Within r²SCAN, Y₂FeIr₂ (Immm, orthorhombic) is found to have a net magnetic moment μ of 0.00 μ_B/atom.
Within HSE, TiH₂I₃ (P6₃/mmc, hexagonal) is found to have a magnitude of the largest Ti magnetic moment within atomic spheres of 0.86 Bohr magnetons.
Within r²SCAN, sodium electro-sodalite (Na₄Al₃Si₃O₁₂) is found to have a shear modulus G of 30.0 GPa, an elastic modulus (E) of 67.9 GPa, a ν of 0.13, a ρ_calc of 2.14 g cm⁻³, a hydrostatic bulk modulus of 30.7 GPa and an A^U of 0.16.
Fe₅Co₆Ir (Cmmm, orthorhombic) was studied in r²SCAN, where its cell volume per atom equals 11.7 Å3/atom.
Within r²SCAN, CaY₅Ru₄ (P4/mmm, tetragonal) is found to have a cell volume per atom of 23.0 Å3/atom.
Within r2SCAN+U, Fe₂Pt₂O₇ (Fd3̄m, cubic) is found to have an occupation n_3d per Fe atom of 5.6, a band center ε_3d − E_VBM of occupied Fe states of -6.39 eV, an occupation n_5d per Pt atom of 7.6, a band center ε_5d − E_VBM of occupied Pt states of -3.62 eV, an occupation n_2p per O atom of 5.0 and a band center ε_2p − E_VBM of occupied O states of -3.75 eV.
Within r²SCAN, Sc2NiAl4Si2 (I4/mmm) is found to have a mean imaginary part of the interband dielectric function from 800 to 2500 nm of 21.
Within r²SCAN, Sc₃RuPt₂Ge₃ (Amm2, orthorhombic) is found to have a real part of the relative permittivity at 633 nm of 6.6 and an ε_2 at 633 nm of 15.
Within r²SCAN, VFeZn (I4mm, tetragonal) is found to have a plasma frequency of 3.39 eV, a r.m.s. Fermi speed of 2.89 ×10⁵ m/s, a product of resistivity and mean free path of 13.7 ×10⁻¹⁶ Ω m², a smallest intraband plasma frequency of 2.59 eV, a max. plasma freq. of 3.73 eV and a resistivity scaling figure of merit ρλ for the best axis of 11.9 ×10⁻¹⁶ Ω m².
CsS₂O₄ (P2₁/c, monoclinic) was studied in HSE, where its theoretical E_gap equals 3.80 eV.
Within r²SCAN, Ba₂AcRhO₆ (C2/m, monoclinic) is found to have a theoretical E_gap with SO coupling of 0.00 eV.
Pb(HF)₂(AsF₆)₂ (P1̄, triclinic) was studied in r2SCAN+rVV10, where its electric field gradient V_zz at Pb equals -6.30 ×10²¹ V/m², its EFG asymmetry (Pb) equals 0.12, its electric field gradient V_zz at As equals 2.75 ×10²¹ V/m², its EFG asymmetry (As) equals 0.88, its size of the As NMR quadrupolar coupling C_Q equals 20.7 MHz and its highest ν_NQR(As) equals 11.6 MHz.